First-principles data

When V2Sb (I4/mmm) is calculated with rSCAN, the formation enthalpy is -0.07 eV atom⁻¹. We ran MACE-MPA-0 (machine-learned potential) on La<sub>3</sub>SnC<sub>2</sub> (I4/mmm, no. 139) and found that its G<sub>VRH</sub> is 24.96 GPa, its modulus of elasticity (Hill average) is 66.07 GPa, its elastic modulus C<sub>11</sub> is 119.6 GPa, its elastic modulus C<sub>12</sub> is 95.14 GPa, its elastic modulus C<sub>13</sub> is 20.71 GPa and its elastic modulus C<sub>33</sub> is 86.85 GPa. When Sc<sub>2</sub>InS (R-3m, no. 166) (-3% uniaxial strain along [1-100]) is calculated with r²SCAN, the density of states N(E) averaged over approximately E<sub>F</sub> ± 0.2 eV is 0.487 states/eV per atom, the avg. Fermi velocity v<sub>F</sub> is 4.172 10⁵ m/s, the strain energy is 5.882 meV per atom and the uniaxial stress (tension positive) is -3.086 GPa. When Sc<sub>2</sub>GeSe<sub>4</sub> (C2/m, no. 12) is calculated with MACE-MPA-0 (machine-learned potential), the average volume per atom is 24.7 Å^3/atom. We ran r²SCAN on ordered Sr<sub>0.5</sub>Ca<sub>0.5</sub>SO<sub>4</sub> (R-3, no. 148) (-1.6% uniaxial strain along [0001]) and found that its average volume per atom is 12.8 Å^3/atom. When InScPt<sub>2</sub>Ga<sub>2</sub> (P-3m1, no. 164) (at 2.5 GPa) is calculated with HSE, the theoretical band gap is 0.00 eV. When ScPdCu<sub>3</sub>Ni (R3m, no. 160) is calculated with MS2, the density of states N(E) averaged over approximately E<sub>F</sub> ± 0.2 eV is 0.409 states/eV per atom. When Sr2HfNbSe6 (P4/mmm) is calculated with optB88-vdW, the density of states N(E) averaged over approximately E<sub>F</sub> ± 0.2 eV is 0.301 states/eV per atom. We ran HSE on FePd5Sb (P4/mmm) (-2.25% uniaxial strain along [110], other dimensions held) and found that its magnetic moment is 0.00 μ_B/atom. We ran rVV10 on C2H4P4 (Cc) and found that its average volume per atom is 16.2 Å^3/atom. We ran r²SCAN on La<sub>2</sub>S<sub>2</sub>HF (P-6m2, no. 187) (on the lattice of La2Se2HF) and found that its elastic modulus C<sub>13</sub> is 21.03 GPa, its elastic modulus C<sub>33</sub> is 103.0 GPa, its elastic modulus C<sub>44</sub> is 33.35 GPa, its polycrystalline Poisson's ratio ν (Hill average) is 0.252, its longitudinal wave velocity of the polycrystalline aggregate is 4.806 km/s and its aggregate shear-wave velocity V<sub>S</sub> is 2.766 km/s. When X2-scandium monosilicate (C2/c, no. 15) (-0.75% biaxial strain in the (001) plane) is calculated with rigid-ion Morse (force field), the average volume per atom is 12.0 Å^3/atom.